Simulation summary

When a Hg dopant on an Au site (Hg_Au) (10-fold site) in tetragonal PdAu6 [P4/mmm, No. 123] (1 in every 24 substituted) is calculated with r2SCAN+SOC (remark: doubtful: it includes the strain energy of another functional's geometry), the substitutional energy is -0.22 eV.
When a Sb dopant on a S site (Sb_S) (site 2 of 3) in monoclinic PtTa2S6 [C2/m, No. 12] (1 in every 18 substituted) is calculated with BEEF-vdW (remark: doubtful: it includes the strain energy of another functional's geometry), the substitutional energy is 1.79 eV.
When a vanadium dopant on a Nb site (site 2 of 2) in orthorhombic TaNb2N3 [Imm2, No. 44] (1 in every 8 substituted) is calculated with r²SCAN, the substitutional energy is 0.34 eV.
When a Ni dopant on a Pt site (Ni_Pt) in tetragonal MgTiIrPt [I-4m2, No. 119] (1 in every 8 substituted) is calculated with GGA-PBEsol, the substitutional energy is 1.20 eV.